DFT results

crystal; symmetry; case; observed; method; remark; E_form [eV atom⁻¹]
monoclinic Zr3Nb2N5; C2/m; -; -; HSE06; doubtful: it includes the strain energy of another functional's geometry; -1.5
orthorhombic Rh3Ni5; Cmmm; -; -; SevenNet-l3i5 (machine-learned potential); -; 0.0
tetragonal La5Ag4Cu; P4/mmm; -; -; HSE06; doubtful: it includes the strain energy of another functional's geometry; -0.2
Mo8Cr; I4/mmm; -; -; SevenNet-l3i5 (machine-learned potential); -; 0.0
monoclinic RhClI2; C2/m; two-dimensional structure, 1 layer; -; r²SCAN; doubtful: it includes the strain energy of another functional's geometry; -0.6
Be2Ge2PAs3; C2; -; -; r²SCAN; -; -0.3
cubic CoAl; P2_13; -; CoAl (CsCl type, Pm-3m): formation enthalpy -26.4 kcal/mol, or -0.572 eV/atom; PET-OMat-S (machine-learned potential); -; -0.4
V2MoSe6; C2/m; -; -; OFR2; doubtful: it includes the strain energy of another functional's geometry; -0.7
Cs2RbKCd4P4; C2/m; -; -; HSE06; -; -0.4
V5Cr3; P4/mmm; -; -; HSE06; doubtful: it includes the strain energy of another functional's geometry; 0.3
monoclinic Zr4TaS10; C2/m; -; -; rVV10; -; -1.6
orthorhombic ordered Cd0.75Hg0.25O; Pmn2_1; -; -; r²SCAN; -; -0.9